CdMg2O3 [I-4m2] by PBE → calculated energy gap 1.50 eV
cinnabar-type mercury selenide, +0.75% biaxial strain in the (0001) plane by PET-MAD-S 1.6+D3(BJ) (machine-learned potential) → frequency of the lowest Γ-point optical mode (negative values denote imaginary frequencies) 32.36 cm⁻¹
CaTaO3 [Pm-3m] by optB88-vdW → Poisson's ratio (Hill) 0.343, longitudinal wave velocity of the polycrystalline aggregate 6.437 km s⁻¹, polycrystalline shear wave velocity 3.149 km s⁻¹, Debye temperature derived from elastic moduli 449.0 K
RhCd2 [P4/mmm] by MACE-MPA-0 (machine-learned potential) → B_0 70 GPa
Ga2NP [P3m1], -3% biaxial strain in the (0001) plane, other dimensions held by PET-OMat-S (machine-learned potential) → E_strained − E_unstrained 22.18 meV/atom, average in-plane stress (tensile positive) -7.656 GPa
rock-salt BaS [Fm-3m] by PBEsol → static dielectric constant κ 14.5 [experimental value: static permittivity 11.3]
LiBiTiSnO6 [R3] by revTPSS → hole eff. mass (directional harmonic avg.) 2.208 m₀
trigonal selenium by MACE-MPA-0 (machine-learned potential) → B_0 13 GPa [experimental value: bulk modulus 9.1 GPa (hexagonal, 298 K)]